A15 triniobium aluminide; HISS; N(E) within ~0.4 eV of EF 0.985 states/eV per atom
Ba2Ag2NiO2Se2 in I4/mmm; r²SCAN; N(E) within ~0.4 eV of EF 0.166 states/eV per atom; DOS spin polarization near EF -70.63 %; maximum spin magnetic moment on a single atom 1.518 μ_B
NaLi2LaP2 in P-3m1; HSE06; computed maximum gap around the Fermi energy 1.204 eV; computed electronic gap between occupied and empty levels 1.204 eV
TlKO(010) surface in #12, 7.2 Å film; HSE06; computed VBM–CBM gap 2.0 eV
PtZrSi2 in #63, Ga substituting for Si (3-fold site), 1 in 36; HSE06 (remark: doubtful); energy of substitution 0.5 eV
CaMgAuIn in C2/m, (110) surface, 8.2 Å film; HSE12s+SOC; E_vac − EF 3.8 eV
AlPS3Se in #1, Br substituting for S (site 2 of 3), 1 in 18; r2SCAN+D3(BJ)-ATM (remark: doubtful: it includes the strain energy of another functional's geometry); energy of substitution 0.6 eV
Ga2ZnPd2Y in #164; HSE06; computed VBM–CBM gap 0.0 eV
SnInSb2 in #166, Mg substituting for In, 1 in 7; r2SCAN+SOC (remark: doubtful: it includes the strain energy of another functional's geometry); energy of substitution -0.2 eV
Ba2AgCu in R3m, (11-20) surface, 6.9 Å film; SG4 (remark: doubtful: it includes the strain energy of another functional's geometry); surface energy σ 0.5 J m-2
AlCuPtMn, (110) slab, about 11 Å thick, with Ga for the outermost Al; HSE06; E_vac − EF 4.5 eV
ZnLi4N2 in #12; HSE06; median energy of optical transitions 6.071 eV